Calculated properties

At the r2SCAN+D3(BJ) level, WAsI [Pm] (-1.5% biaxial strain in the (001) plane) shows a longest distance from I to its first shell of neighbours of 2.826 Å and a strain normal to the (001) plane of 0.695 %.

According to DFT-PBEsol, the cobalt nickel silicide CoNi2Si6 [#71] has a lattice constant a of 3.779 Å, a lattice constant b of 5.350 Å, a lattice constant c of 11.32 Å, a density of 5.005 g/cm³, a mean distance to the nearest neighbour of 2.302 Å and a shortest distance from Si to its first shell of neighbours of 2.295 Å.

According to rigid-ion Morse (force field), Mg4Zn3O7 [R-3m] (R-3m order with 43% unlike pairs) has a bulk modulus of 177 GPa.

At the mBJ level, the lithium hafnium tungsten oxide Li2HfWO6 [#146] (remark: doubtful) shows an electron effective mass of 1.68 m_e.

According to DFT-PBE, the scandium aluminum nitride ScAlN2 [#187] has a formation energy of -1.41 eV/atom.

According to DFT-PBEsol, SnSrHfTiO6 [#25] (remark: doubtful) has an electron effective mass of 0.83 m_e.

At the PBE0@PBE level, InGa3P2As2 [#25] (+1% biaxial strain in the (001) plane) shows a calculated band gap of 2.06 eV.

At the PET-OMat-S (machine-learned potential) level, intermetallic MnNi [#38] (+3% uniaxial strain along [010], other dimensions held) shows an energy relative to the unstrained cell of 4.190 meV/atom and a uniaxial stress, positive in tension of 3.607 GPa.